Within DFT-LDA, an isolated sheet of 1T-SnSSe (N = 4 layers) is found to have a direction-averaged hole mass mh (harmonic mean) of 0.451 m_e.
Within vdW-DF-C09, lanthanum scandium aluminum oxide (La2ScAlO6) (R-3) is found to have a direction-averaged hole mass mh (harmonic mean) of 0.985 m_e.
Within DFT (PBE), an isolated sheet of PbGe3Se4 is found to have a direction-averaged hole mass mh (harmonic mean) of 0.262 m_e and a mixing energy relative to isostructural GeSe and PbSe sheets of 15.41 meV atom⁻¹.
Within DFT (PBE), Au2BrCl (I41md) is found to have a direction-averaged hole mass mh (harmonic mean) of 0.680 m_e and a mixing enthalpy with respect to I41/amd AuCl and I41/amd AuBr of -0.143 meV atom⁻¹.
Within DFT (PBEsol), Ti2SnSi3O12 (P1) (remark: doubtful) is found to have a direction-averaged hole mass mh (harmonic mean) of 5.165 m_e.
A sheet of beta-GaS (P63/mmc) (1 layer) was studied in r2SCAN+D3(BJ) (remark: doubtful), where its direction-averaged hole mass mh (harmonic mean) equals 3.110 m_e.
TiSiN2O (Cc) was studied in optB86b-vdW, where its direction-averaged hole mass mh (harmonic mean) equals 2.125 m_e.
Zr2HfPbSi2O12 (C2) was studied in DFT (PBEsol) (remark: doubtful), where its direction-averaged hole mass mh (harmonic mean) equals 4.553 m_e.
Within DFT-LDA, Cs4SnGeCl12 (R-3m) (remark: doubtful) is found to have a direction-averaged hole mass mh (harmonic mean) of 2.349 m_e.
Within DFT (PBEsol), Tl6TaNbSe8 (P-43m) is found to have a direction-averaged hole mass mh (harmonic mean) of 0.662 m_e, a mixing enthalpy with respect to I-43m Tl3NbSe4 and I-43m Tl3TaSe4 of 0.046 meV atom⁻¹ and a highest Γ-point phonon frequency of the simulation cell of 313.5 cm-1.
Within DFT (PBEsol), Mg3Se2S (Cmc21) is found to have a direction-averaged hole mass mh (harmonic mean) of 0.585 m_e.
A sheet of W4S3O5 (Cm) (1 layer) was studied in r2SCAN+rVV10, where its direction-averaged hole mass mh (harmonic mean) equals 1.141 m_e.
An isolated sheet of tungsten sulfide (WS2) (P63/mmc) (N = 2 layers) was studied in DFT (PBE), where its direction-averaged hole mass mh (harmonic mean) equals 0.883 m_e.
CsTlSnCl6 (F-43m) was studied in r2SCAN+rVV10 (remark: doubtful), where its direction-averaged hole mass mh (harmonic mean) equals 1.572 m_e.
In2GaAsP2 (Cc) was studied in DFT (PBEsol), where its direction-averaged hole mass mh (harmonic mean) equals 0.128 m_e and its mixing enthalpy with respect to Cmc21 Ga3AsP2 and Cmc21 In3AsP2 equals 4.456 meV atom⁻¹.
Within DFT (PBEsol), Zn6Se3TeS2 (P2) is found to have a direction-averaged hole mass mh (harmonic mean) of 0.356 m_e, a Hill shear modulus of 34.88 GPa, a VRH Young's modulus of 90.21 GPa, a highest Γ-point phonon frequency of the simulation cell of 295.6 cm-1, a mixing enthalpy with respect to P2 Zn2SeTe and P2 Zn2SeS of 13.35 meV atom⁻¹ and a Hill-averaged Poisson ratio of 0.293.